| compound | space group | functional | elastic modulus C11 [GPa] | elastic modulus C12 [GPa] | elastic modulus C13 [GPa] | elastic modulus C33 [GPa] | elastic modulus C44 [GPa] |
|---|---|---|---|---|---|---|---|
| GeZnZr₂ | P4/mmm, No. 123 | MACE-MPA-0 (machine-learned potential) | 110.2 | 100.9 | 90.94 | 164.6 | 43.13 |